Simulation summary

## PdAuZn (space group I4mm)
GGA-PBEsol results
average DOS within approximately ±0.2 eV of the Fermi level: 0.287 states/eV per atom
mean magnitude of the group velocity on the Fermi surface: 9.094 10⁵ m/s

## InSbTe3 (space group R3m), +4.5% [1-100]/[0001] shear strain
rVV10 results
remark: without LO-TO splitting
ω_max(Γ): 150 cm-1

## YHfIn2 (space group P4/mmm)
HSE results
calculated band gap: 0.00 eV

## TaTiSi (space group Fmmm), in the HfTiSi lattice
HSE results
average DOS within approximately ±0.2 eV of the Fermi level: 0.547 states/eV per atom

## TaNiCu2 (space group P4/mmm)
GGA-PBEsol results
bulk resistivity × MFP, basal plane: 7.819 10⁻¹⁶ Ω m²
bulk resistivity × MFP, c direction: 15.89 10⁻¹⁶ Ω m²

## ordered Mg0.25Zn0.75ZrRh (space group I4mm)
PET-OMat-S (machine-learned potential) results
remark: without LO-TO splitting
ω_max(Γ): 291 cm-1

## Ta4CP2N (space group P-3m1)
GGA-PBEsol results
atomic volume: 13.1 Å^3/atom

## ordered Mg0.75Cd0.25S0.25Se0.25Te0.5 (space group Cm), P = 2 GPa
r²SCAN results
longest Mg bond length in the first coordination shell: 2.730 Å
volume change: -3.993 %

## HfZrV10 (space group C2/m)
r²SCAN+SOC results
average DOS within approximately ±0.4 eV of the Fermi level: 1.562 states/eV per atom

## strontium molybdate(VI) (space group Cmcm)
evGW@r²SCAN results
calculated min. direct gap: 7.352 eV

## GeV2S4Se2 (space group P-3m1)
r²SCAN+rVV10 results
C13: 13.52 GPa
C33: 36.12 GPa
C44: 12.32 GPa
maximum site-projected spin moment: 1.203 μB
ν_VRH: 0.270

## Sc3Pt2In (space group P4/mmm)
r²SCAN results
atomic volume: 19.4 Å^3/atom